First-principles data

KMgInBr6 in P-31c, No. 163 by r2SCAN+rVV10 -> quadrupole asymmetry parameter for indium 0.00, absolute value of the nuclear quadrupole coupling constant of indium 2.42 MHz, position of the highest-frequency peak in the indium NQR spectrum 0.404 MHz, Vzz(Br) 21.1 ×10²¹ V/m², quadrupole asymmetry parameter for bromine 0.84, absolute value of the nuclear quadrupole coupling constant of bromine 158 MHz